Calculated properties

* low-density amorphous SiO₂, one Kr atom, at one supercell's bottleneck, ringed by 9 Si and 9 O atoms and centred 2.58 Å from the nearest atom of the empty host, with a closest Kr–O contact of 2.88 Å: PBE0-D3(BJ) on r2SCAN+rVV10 geometries (remark: not checked against measurements; the glass is a bond-switching model) permeation barrier (highest point on the lowest-barrier path through the glass, relative to the free gas) 0.19 eV, diffusion barrier (highest point on the lowest-barrier path through the glass, relative to the lowest-energy site) 0.48 eV
* interstitial hydrogen in amorphous InGaZnO₄, structure 3, 168 atoms per cell, E_F = E_C, μ = ½E(H₂): DD-PBE0 (remark: a learned potential made the glass; not checked against measurements) formation energy of the most favorable site in the +1 charge state -0.99 eV, defect formation energy at the lowest-energy site (q = -1, only the hydride counted for q = -1) 0.06 eV
* Ru(0001), with a quarter layer of O in hcp hollows (2×2), Se atom (bonded to 2 H, and to Ru of the surface) of intact adsorbed H2Se, coverage 0.99 per nm²: RPBE ΔSCF on r2SCAN+rVV10 geometries (remark: its lab check passed, but had no case like this; its calibration, in a metal, may not carry over; at best metastable, as a reacted form is lower) binding energy of the Se 3d5/2 photoemission line (zero at the Fermi level, calibrated using one measured line) 55.84 eV